r²SCAN predicts that CoCu6 (No. 166) has a N(E) within ~0.4 eV of EF of 0.382 states/eV per atom, a degree of spin polarisation around EF of -27.16 % and a maximum local spin moment of 1.874 μB.